[r²SCAN] B₃Fe₇ in P6₃mc, No. 186, neutral Fe vacancy defect (site 1 of 3), 40-atom cell: mean radial shift ⟨Δr⟩ of the defect's first neighbours (negative if inward) = -0.106 Å, maximum host-atom displacement = 0.106 Å
[r²SCAN] Co₄IrZr in F4̄3m, No. 216, neutral Ir vacancy defect, 24-atom cell: mean radial shift ⟨Δr⟩ of the defect's first neighbours (negative if inward) = 0.023 Å, maximum host-atom displacement = 0.058 Å